formula & space group & case & theory & remark & result \\
\hline
Pd1 Pt3 Se8 & - & 2D sheet & MS1 & - & computed largest eigenvalue gap in the neighborhood of the Fermi level 1.145 eV; computed energy separation between the highest filled and lowest empty states 1.145 eV \\
As3 In5 S3 & Pm & point defect $\mathrm{V_{In}}$ (q = 0) (next to 3 As and 1 S), 33 atoms per supercell & r2SCAN & - & avg. 1NN radial relaxation around the defect (+ outward, − inward) -0.567 Å; maximum host-atom displacement 1.346 Å \\
Cl6 Li1 Ti1 Tl2 & R$\bar{3}$ & - & r2SCAN+rVV10 & - & net spin moment 0.1 Bohr magnetons per atom \\
Bi1 In1 S2 & - & film, in (100) orientation,, approximately 12 Å thick, indexed in the ordered unit cell, with Te on the outermost S sites & HISS+SOC & - & computed bandgap 0.0 eV \\
Ca2CoNiN2 & Pmmm & neutral He interstitial, 24-atom cell & EV93 & - & spin polarization near the Fermi level -5.53 %; M$_{tot}$ per cell 1.557 μB; largest single-site spin moment (m$_{max}$) 0.557 μB \\
As1 Ca2 H1 & P4/nmm & (100) face, t$_{film}$ = 4.4 Å & SCAN+rVV10 & - & EA 1.5 eV \\
Ti$_2$InN MAX phase & - & point defect $\mathrm{Zr_{Ti}}$, 1-in-16 replacement & r2SCAN & - & a-axis length 3.086 Å; c lattice constant 14.09 Å; mean distance between the dopant and its 3 nearest neighbours 2.219 Å; change in average atomic volume 1.517 % \\
ordered In$_{0.6}$Al$_{0.4}$P$_{0.2}$Sb$_{0.8}$ & Cm & - & PBEsol & - & formation enthalpy -0.1 eV/atom \\
Heusler MnCo$_2$Si & - & point defect $\mathrm{Rh_{Mn}}$, 1-in-8 replacement & LDA & - & electronic density of states near the Fermi level (within about 0.4 eV) 0.587 states/eV per atom; spin polarization near the Fermi level 6.76 %; M$_{tot}$ per cell 37.86 μB; largest single-site spin moment (m$_{max}$) 2.843 μB \\
luzonite Cu$_3$AsS$_4$ & - & point defect $\mathrm{Se_{Cu}}$ (site 1 of 2), 1-in-12 replacement & r2SCAN & - & substitution energy E$_{sub}$ 2.4 eV \\
Ag2 Ge1 Mg1 O4 & I$\bar{4}$ & (100) face, t$_{film}$ = 7.5 Å & HSE12s & - & E$_{vac}$ − E$_{VBM}$ 7.2 eV \\
O8 W2 Zr1 & Pmn2$_1$ & point defect $\mathrm{La_{Zr}}$, 1-in-4 replacement & PBEsol & - & M$_{tot}$ per cell 1 μB; largest single-site spin moment (m$_{max}$) 0.108 μB \\
In1 La8 Mg2 & C2/m & (001) face, t$_{film}$ = 15.2 Å & PBEsol & - & computed bandgap 0.0 eV \\
Rh3 Y2 Zr1 & P$\bar{3}$m1 & (10$\bar{1}$0) face, t$_{film}$ = 8.2 Å & r2SCAN+SOC & - & computed bandgap 0.0 eV \\
Al5 Co4 Ir1 & P4/mmm & (101) face, t$_{film}$ = 11.2 Å & HSE12s & - & computed bandgap 0.0 eV \\
As1 C2 In1 V4 & P$\bar{6}$m2 & - & r2SCAN & - & cell volume per atom 13 Å3/atom \\
In2 P1 Pt8 & P4/mmm & point defect $\mathrm{P_{Pt}}$ (q = 0) (site 3 of 3), 33 atoms per supercell & mBEEF & - & electronic density of states near the Fermi level (within about 0.4 eV) 0.343 states/eV per atom \\
Cu1 Rh3 Y2 & R$\bar{3}$m & point defect $\mathrm{V_{Rh}}$ (q = 0), 24-atom cell, μ$_i$ = μ$_i$(pure element) & rev-vdW-DF2 & doubtful: it includes the strain energy of another functional's geometry & energy of formation 2.2 eV \\
orthorhombic AgInSe$_2$ & - & (010) face, t$_{film}$ = 8.5 Å & TASK & - & EA 3.8 eV \\
cubic Yb$_4$As$_3$ & - & point defect $\mathrm{H_{i}}$ (q = 0), 28-atom supercell, Yb-rich conditions & MACE-MPA-0 (machine-learned potential) & - & energy of formation 0.8 eV \\
C4 Hf3 Nb1 & Cmmm & point defect $\mathrm{O_{C}}$ (next to 4 Hf and 2 Nb), 1-in-16 replacement & HSE06 & - & electronic density of states near the Fermi level (within about 0.4 eV) 0.193 states/eV per atom \\
CrMoAs2 & Pmc21 & (010) surface, 6.2 Å film & SevenNet-0 (machine-learned potential) & - & surface formation energy 1.9 J m⁻² \\
Cu1 Rb2 S4 V1 & Fddd & (010) face, t$_{film}$ = 6.6 Å & r2SCAN & - & surface formation energy 0.3 J m⁻² \\
ordered In$_{0.25}$Ga$_{0.75}$P$_{0.5}$As$_{0.5}$ & Cm & - & HSE06 & - & formation enthalpy -0.4 eV/atom \\
Al1 Fe1 Ru1 Ti1 & F$\bar{4}$3m & (110) face, t$_{film}$ = 6.3 Å & LDA & - & computed bandgap 0.0 eV \\
Bi3 Cu1 Ti2 & P$\bar{4}$m2 & point defect $\mathrm{Bi_{Ti}}$ (q = 0), 24 atoms per supercell & PBEsol+DMFT & - & highest long-lived on-site d-electron moment in the paramagnetic (PM) phase 0.333 μB; largest unscreened (instantaneous) d-shell local moment 1.698 μB \\
NiC4N2H8O4 & C2/m & - & HSE06 & - & hole eff. mass (directional harmonic avg.) 1.297 m_0; largest single-site spin moment (m$_{max}$) 1.736 μB \\
Ag2 Al1 B1 Se4 & I$\bar{4}$ & (100) face, t$_{film}$ = 14.4 Å & MACE-MPA-0 (machine-learned potential) & - & surface formation energy 0.5 J m⁻² \\
chalcopyrite AgInS2 & I-42d & Ti substituting for In, 1 in 10 & PBEsol & doubtful: the moment doesn't fit the electron count, so bands are partly filled on this k-mesh & M$_{tot}$ per cell 0.750 μB; largest single-site spin moment (m$_{max}$) 0.501 μB \\
Hf1 N1 & P6$_3$/mmc & point defect $\mathrm{Se_{N}}$, 1-in-24 replacement & r2SCAN & doubtful & substitution energy E$_{sub}$ 4.9 eV \\
In1 Mg2 N4 Sb1 & Pmn2$_1$ & point defect $\mathrm{As_{Sb}}$, 1-in-4 replacement & vdW-DF2 & doubtful: it includes the strain energy of another functional's geometry & substitution energy E$_{sub}$ 0.0 eV \\
Ca2 O4 V1 & Pbam & (010) face, t$_{film}$ = 13.7 Å & r2SCAN & - & net spin moment 0.1 Bohr magnetons per atom \\